formula; system; theory; volume per cation site [Å³]; c/a ratio; mean in-plane stress (positive if tensile) [GPa]
layered hexagonal (held flat) Al0.67Sc0.33N with Y on 8.33% of the cation sites; clamped to the wurtzite phase's (0001) plane at +2% biaxial strain, one quasi-random Al28Sc16Y4N48 cell; r2SCAN+rVV10; 22.34; 1.321; -11.6